compound	space group	system	functional	density of states within about 0.2 eV of the Fermi level [states/eV per atom]
TaNiGa	P-62m	+2% biaxial strain in the (0001) plane	TM	0.521